Na₂AsBr₅ (space group C2) was studied in r2SCAN+rVV10, where its nearest neighbours (As–Br) equals 2.42 Å and its nearest neighbours (Na–Br) equals 2.85 Å. C9H11Cl2NO2 (space group C2/m) was studied in r2SCAN+rVV10, where its nearest neighbours (H–N) equals 1.03 Å, its nearest neighbours (C–H) equals 1.09 Å, its nearest neighbours (C–O) equals 1.23 Å, its nearest neighbours (C–N) equals 1.34 Å, its nearest neighbours (C–C) equals 1.52 Å and its nearest neighbours (C–Cl) equals 1.79 Å.